First-principles data

| compound | symmetry | theory | shifted branch-point energy relative to the conduction band minimum [eV] |
|---|---|---|---|
| HgGe2O5 | C2/c | derived from HSE06 and from an estimate of the branch point (r2SCAN) | 0.38 |
| Ga2HgO4 | Fd-3m | derived from HSE06 and from an estimate of the branch point (r2SCAN+rVV10) | 0.86 |
| Mg2ZnSeS2 | Cmc21 | derived from HSE06 and from an estimate of the branch point (r2SCAN) | -1.560 |